Compound	Theory	Energy from the start [eV]
Si: silicon with 1 C, 1 O and 2 Si added, structure 442e41	PBEsol	-0.06